Computed values

compound, symmetry, system, method, remark, ideal shear strength (ISS) taken as the first peak in true stress [GPa], shear strain (engineering) at peak stress [%], relative change in ideal shear strength τ_max vs. the pure host [%]
InP (indium(III) phosphide), "F-43m, No. 216", "ordered alloy formed by replacing 1 out of every 8 P atoms with S, F-43m In8P7S cell, zero net charge, (111)[11-2] shear deformation with all other strains free to relax", r2SCAN, not checked against measurements; another distortion may set in much earlier; earlier instabilities weren't tested, 3.11, 43.9, -34.6